Co2NiB (space group I-4), (100) surface, 8.4 Å film
functional: r2SCAN meta-GGA
density of states within about 0.2 eV of the Fermi energy: 0.581 states/eV per atom
spin polarization near E_F: -41.11 %
maximum atom-resolved spin moment: 1.943 μB

ordered In0.25Ga0.75, thin (100)-oriented layer, thickness ≈ 8 Å, indexed as {110} in the underlying tetragonal cell
functional: AM05
density of states within about 0.2 eV of the Fermi energy: 0.391 states/eV per atom